DFT results

BaHfV2O8 (space group P-3m1) | r²SCAN | bulk modulus 72 GPa
Ba4Ag3Al (space group Pmm2) | GGA-PBEsol | DOS within ~0.4 eV of EF 0.833 states/eV per atom
HfTi2SiO8 (space group Cmm2) | HSE | computed bandgap energy 3.41 eV
CoMoRh2 (space group I4/mmm, No. 139) | LDA | DOS within ~0.2 eV of EF 1.057 states/eV per atom | mean Fermi speed 3.135 10⁵ m/s | spin polarization ratio near the Fermi energy -17.64 % | highest spin moment of any atom 1.119 μ_B
MgScZr2(110) surface (space group P4mm, No. 99), 6.7 Å film | rev-vdW-DF2 | DOS within ~0.2 eV of EF 1.514 states/eV per atom
Cd2OS (space group Cm, No. 8) | r2SCAN+D3(BJ) | computed bandgap energy 0.62 eV
C3Hf4(10-11) surface (space group R-3m, No. 166), 11.3 Å film | GGA-PBEsol | work function 4.38 eV
In4Mg4Sn (space group I4/mmm, No. 139) | r²SCAN | unit cell dimension a 9.812 Å | lattice parameter c 4.398 Å | mass density 5.297 g cm⁻³ | mean nearest-neighbour distance 3.167 Å | shortest interatomic contact 3.164 Å
Hf2S4Te2V, two-dimensional structure | r2SCAN+D3(BJ) | DOS within ~0.4 eV of EF 0.284 states/eV per atom | spin polarization ratio near the Fermi energy 65.94 % | highest spin moment of any atom 1.603 μ_B
H6PNO4 (space group I-42d), Si substituting for P, 1 in 4 | PBEsol+D3(BJ) (remark: doubtful: the cell's symmetry or starting geometry may have kept it from a lower structure) | highest spin moment of any atom 0.094 μ_B
AlCr5V6 (space group C2/m, No. 12), Mn(V) (next to 1 Al, 7 Cr and 6 V), 1 in 12 | r2SCAN-L | DOS within ~0.4 eV of EF 0.857 states/eV per atom
AlMg3Pd4 (space group I4/mmm, No. 139), V(Pd)⁰, 32-atom cell, from the pure elements | r²SCAN | energy of formation 1.72 eV
ScTe (space group P63/mmc), (11-20) surface, 10.2 Å film | GGA-PBEsol | work function 3.37 eV
L21 Cu2InMn(110) surface, 8.6 Å film | HSE (remark: doubtful: it includes the strain energy of another functional's geometry) | γ_surf 1.05 J m-2
TiNb (space group P4/nmm) | mBEEF | DOS within ~0.2 eV of EF 1.625 states/eV per atom | mean Fermi speed 3.325 10⁵ m/s
GaPtSi (space group P4/nmm, No. 129), Pt(Si)⁰, 24-atom cell, from the pure elements | r2SCAN+D3(BJ)-ATM | energy of formation 0.93 eV
BrILi2(110) surface (space group I-42d, No. 122), 10.7 Å film | HSEsol | CBM depth below vacuum 1.88 eV
SO3 (sulfuric anhydride) (space group P21/c, No. 14), P(O) (site 2 of 3), 1 in 24 | r2SCAN+D3(BJ) (remark: doubtful: the cells may differ in a second way, such as a distortion that only some of them made, so their differences needn't come from the stated change) | unit cell dimension a 6.287 Å | b 4.108 Å | lattice parameter c 9.272 Å | average distance from the dopant site to its nearest neighbor 1.941 Å | lattice volume change on a per-atom basis 10.61 %
epsilon-Ag3Sn (space group Pmmn) | r²SCAN | DOS within ~0.4 eV of EF 0.246 states/eV per atom
Ti3Te2Se2 (space group Pm), Br substituting for Se (site 2 of 4), 12.5% Br | r²SCAN | DOS within ~0.4 eV of EF 0.642 states/eV per atom
MgPd2Sr(11-20) surface (space group R-3m, No. 166), 13.5 Å film | r²SCAN | work function 3.46 eV
CdHg3S3Se (space group R3m, No. 160) | mBEEF | excess enthalpy over a mechanical mixture of P-43m CdHg3Se4 and P-43m CdHg3S4 4.416 meV atom⁻¹
Ba2SrSb2 (space group P-3m1), Sn substituting for Sb, 1 in 12 | PET-MAD-S 1.6+D3(BJ) (machine-learned potential) | substitutional energy 1.70 eV
SrAu2SiSe4 (space group I222), (100) surface, 13.1 Å film | r2SCAN+D4 | γ_surf 0.54 J m-2